O-vacancy defect in a-InGaZnO4 cooled at 3 K ps⁻¹, 168-atom model no. 8, EF = E_CBM, chemical potential from ½O2 | HSE06 (relaxed in HSE06) (remark: a learned potential made the glass; not checked against measurements) | formation energy at the most stable site (charge 0): 2.59 eV